formula & symmetry & case & method & remark & theoretical band gap [eV] & experimental value \\
\hline
AlAuHf & P-6m2, hexagonal & - & DFT-HSE06 & - & 0.00 & - \\
AlW & - & (001) slab, roughly 12 Å in thickness, corresponding to a {100} face of the cubic parent & DFT-HSE06 & - & 0.00 & - \\
Cu$_{4}$Ni$_{2}$Sc & I4/mmm, tetragonal & (101) face, film thickness 3.7 Å & DFT-r2SCAN & - & 0.00 & - \\
ZrSc$_{2}$N$_{3}$ & P-3m1, trigonal & (11-20) face, film thickness 9.5 Å & HSE12s & - & 0.00 & - \\
Cu$_{3}$AsSe$_{4}$ & Pmn2$_{1}$, orthorhombic & (010) face, film thickness 13.4 Å & DFT-HSE06 & - & 0.00 & bulk Cu3AsSe4 (I-42m): band gap 0.88 eV (298 K) \\
In$_{3}$Se$_{4}$ & C2/m, monoclinic & (110) face, film thickness 3.8 Å & HSE03 & doubtful: a missing or small moment may come from starting with too little spin, or none & 0.00 & In3Se4 (phase not stated): optical gap 0.55 eV (approximate, self-doped n-type) \\
Hf3Ta2S2Se8 & Cm & - & r²SCAN+D3(BJ) & - & 0.00 & - \\
ZnAg$_{2}$CaF$_{8}$ & C2/m, monoclinic & - & DFT-PBEsol & - & 0.00 & - \\